Calculated properties

C8H23AgN2O5 in P-1, no. 2
functional: r²SCAN+rVV10
effective mass of holes in a direction inclined at 8° to [111]: 9.3 m0
effective mass of holes in a direction inclined at 19° to [11−1]: 18 m0
effective mass of holes in a direction inclined at 19° to [1−10]: 49 m0

CaAcPTe in R3m
functional: r²SCAN+rVV10
effective mass of holes in the a–b plane: 0.82 m0
hole effective mass along [001]: 0.69 m0